First-principles data

Task: estimate the DD-PBE0 on r²SCAN geometries result for Li interstitial in a-Si₂N₂O (charge state q = 0, lowest-energy site per supercell, averaged over supercells) (remark: not checked against measurements; a learned potential made the glass; the guest binds to a flaw of the glass in some cells; charge or spin leaves the guest in some cells).
Answer: solution energy (against a free Li atom) -2.32 eV

Q: What does rev-vdW-DF2 on r²SCAN+rVV10 geometries give for one Cl2 molecule in low-k organosilicate glass (SiCOH) with a 1:3 CH3:Si ratio (Si₃₀C₁₀O₅₅H₃₀ supercell) (most favorable site in one cell, center to nearest glass atom 2.51 Å before insertion, shortest contact after insertion 2.92 Å for Cl–H) (remark: not checked against measurements; the glass is a bond-switching model)?
A: The solution energy (from the free gas, negative if bound) is -0.51 eV.